First-principles data

Within DFT (r2SCAN), the (001) surface plane of Au3Cu2 (space group C2/m, no. 12) (8.9 Å thick) is found to have an average nearest-neighbour interatomic distance of 2.598 Å, a film thickness (nucleus to nucleus) of 7.571 Å and a smallest interatomic separation of 2.564 Å.
Within r2SCAN+rVV10, the (110) surface plane of CrIr5 (space group P4/mmm, no. 123) (5.7 Å thick) is found to have a net spin moment of 0.34 μ_B/atom.
Within r2SCAN+rVV10, the (100) surface of Ru2AlP (space group Cmcm) (4.6 Å film) is found to have a WF of 4.40 eV.
Within hybrid DFT (HSE06), tetra-auricupride (AuCu) is found to have an electronic density of states near the Fermi level (within about 0.4 eV) of 0.229 states/eV per atom.
TiZn6 (space group R-3m) was studied in DFT (r2SCAN), where its electronic density of states near the Fermi level (within about 0.4 eV) equals 0.416 states/eV per atom.
Within DFT (r2SCAN), the (11-20) surface plane of PtAgCu2 (space group R-3m, no. 166) (4.1 Å thick) is found to have an electronic density of states near the Fermi level (within about 0.2 eV) of 0.700 states/eV per atom.
A selenium-on-tellurium substitution (Se_Te) in Hf6NiTe2 (space group P31m, no. 157) (1 out of 6) was studied in optB88-vdW (remark: doubtful: it includes the strain energy of another functional's geometry), where its ΔE_sub equals -0.69 eV.
Co3Cu4 (space group Imm2, no. 44) was studied in PET-OMat-S (machine-learned potential), where its bulk modulus equals 165 GPa.